r2SCAN gives an O atom (neighbours Zn at 1.91 Å (which has 5 O), Zn at 2.03 Å (3 O), In at 2.09 Å (5 O), Zn at 2.36 Å (5 O); 2.6 Å from the defect) at interstitial H (charge -1; as H on metal; nearest metals Zn at 1.6 Å, In at 1.8 Å, Zn at 3.0 Å, Ga at 3.2 Å and In at 3.3 Å) in amorphous InGaZnO4 generated with a cooling rate of 270 K/ps (remark: not checked against measurements; a learned potential made the glass; usually not the lowest form at this charge; includes a lasting rearrangement of the glass; without the cell's charged background, about 0.2 eV higher per unit of positive charge; with the core hole its sign may differ) an initial-state O 1s binding-energy shift (relative to its element's mean in the defect-free film) of -1.03 eV and an initial-state O 1s binding-energy shift (relative to the same atom without the defect) of -0.85 eV.